[transition-state theory on rev-vdW-DF2//r²SCAN+rVV10] amorphous Si3N4 with 4.3 NH2 and 4.3 NH per nm², RuO4 adsorbed on a full inhibitor layer of benzenethiol (bound by PhSH + NH2* → C6H5S* + NH3; 3.4 per nm²), 1.16 nm² cell, gas at 10 Pa (remark: not checked against measurements; one patch of a glass that a learned potential made; the slab has a lower form; with estimated vibrations): log10 of the equilibrium fractional coverage by the intact molecule, ignoring reactions (250 °C) = -9.3
[transition-state theory on optB88-vdW//r²SCAN+rVV10] bare W(110), dicarbonyl(cyclopentadienyl)(ethyl)ruthenium adsorbed, 1.13 nm² cell, gas at 10 Pa (remark: not checked against measurements): log10 of the equilibrium fractional coverage by the intact molecule, ignoring reactions (250 °C) = 0.0
[transition-state theory on HSE06-D3(BJ)//r²SCAN+rVV10] bare a-Al2O3, RuO4 adsorbed, 1.11 nm² supercell, gas pressure 10 Pa (remark: not checked against measurements; one patch of a glass that a learned potential made): log10 of the equilibrium fractional coverage by the intact molecule, ignoring reactions (250 °C) = -0.7
[transition-state theory on rev-vdW-DF2//r²SCAN+rVV10] pristine Mo(110), MoCl5 adsorbed on a full inhibitor layer of pyridine (bound by pyridine → C5H4N* + ½ H2; 4.6 per nm²), 1.54 nm² supercell, gas pressure 10 Pa (remark: not checked against measurements; each molecule is taken to wait as the bound ion; the adsorbed precursor is ionized, so this holds only at about one per cell; with estimated vibrations): log10 of the equilibrium fractional coverage by the intact molecule, ignoring reactions (400 °C) = 0.0
[transition-state theory on r²SCAN+rVV10] amorphous SiO2 with 4.1 OH/nm², MoO2Cl2 adsorbed on a full inhibitor layer of trimethoxy(phenyl)silane (bound by SiPh(OMe)3 + H* → SiC8H11O2* + CH4O; 2.1 per nm²), 1.45 nm² supercell, gas pressure 10 Pa (remark: not checked against measurements; one patch of a glass that a learned potential made; the slab has a lower form; with estimated vibrations): log10 of the equilibrium fractional coverage by the intact molecule, ignoring reactions (400 °C) = -8.4
[transition-state theory on rev-vdW-DF2//r²SCAN+rVV10] pristine Ru(0001), (2,4-dimethylpentadienyl)(ethylcyclopentadienyl)ruthenium adsorbed on a full inhibitor layer of (dimethylamino)trimethylsilane (bound by SiMe3(NMe2) → SiC5H14N* + ½ H2; 1.9 per nm²), less one molecule per cell,, 1.57 nm² supercell, gas pressure 10 Pa (remark: not checked against measurements; with estimated vibrations): log10 of the equilibrium fractional coverage by the intact molecule, ignoring reactions (250 °C) = -5.3
[transition-state theory on optB88-vdW//r²SCAN+rVV10] amorphous TiO2 with 4.1 OH/nm², TiCl4 adsorbed on a full inhibitor layer of butanethiol (bound by BuSH + OH* → C4H9S* + H2O; 2.7 per nm²), 1.46 nm² supercell, gas pressure 10 Pa (remark: not checked against measurements; one patch of a glass that a learned potential made; with estimated vibrations): log10 of the equilibrium fractional coverage by the intact molecule, ignoring reactions (250 °C) = 0.0
[transition-state theory on r²SCAN+rVV10] pristine Cu(111), hydridodimethylaluminium adsorbed, 0.88 nm² supercell, gas pressure 10 Pa: log10 of the equilibrium fractional coverage by the intact molecule, ignoring reactions (250 °C) = 0.0
[transition-state theory on rev-vdW-DF2//r²SCAN+rVV10] amorphous Ta2O5 with 4.7 OH/nm², tetrakis(dimethylamido)hafnium adsorbed on a full inhibitor layer of butylphosphonic acid (bound by BuPO3H2 + OH* → PC4H10O3* + H2O; 4.7 per nm²), less one molecule per cell,, 1.27 nm² supercell, gas pressure 10 Pa (remark: not checked against measurements; one patch of a glass that a learned potential made; the reference layer relaxed to a lower form; the slab has a lower form; with estimated vibrations): log10 of the equilibrium fractional coverage by the intact molecule, ignoring reactions (250 °C) = -9.2
[transition-state theory on r²SCAN+rVV10] pristine (100) surface of TiN, bis(tert-butylimido)bis(dimethylamido)molybdenum adsorbed on a full inhibitor layer of ethanol (bound by EtOH → C2H5O* + ½ H2; 6.7 per nm²), less one molecule per cell,, 1.78 nm² supercell, gas pressure 10 Pa (remark: not checked against measurements; with estimated vibrations): log10 of the equilibrium fractional coverage by the intact molecule, ignoring reactions (250 °C) = -9.8
[transition-state theory on ωB97M-V//r²SCAN+rVV10] amorphous HfO2 with 6.7 OH/nm², HfCl4 adsorbed on a full inhibitor layer of acetic acid (bound by AcOH + OH* → C2H3O2* + H2O; 6.7 per nm²), less one molecule per cell,, 1.19 nm² supercell, gas pressure 10 Pa (remark: not checked against measurements; one patch of a glass that a learned potential made; with estimated vibrations): log10 of the equilibrium fractional coverage by the intact molecule, ignoring reactions (250 °C) = 0.0
[transition-state theory on r²SCAN+rVV10] Si(100)-2×1:H, with a single H on every dimer atom, Si3H8 adsorbed, 1.18 nm² supercell, gas pressure 10 Pa (remark: not checked against measurements): log10 of the equilibrium fractional coverage by the intact molecule, ignoring reactions (250 °C) = -9.5